First-principles data

Within PBE0-D3(BJ) on r²SCAN+rVV10 geometries, one NH3 molecule in non-crystalline SiO2 of normal mass density from a bond-switching simulation (at one cell's bottleneck, in a ring of 9 Si and 9 O atoms, centred 2.46 Å from the nearest atom of the undisturbed glass, closest contact H to O 2.33 Å) (remark: not checked against measurements; the glass is a bond-switching model) is found to have a barrier to permeation (highest point of the easiest path through the glass, relative to the free gas) of 0.11 eV and a barrier to diffusion (highest point of the easiest path through the glass, relative to the lowest site) of 0.76 eV.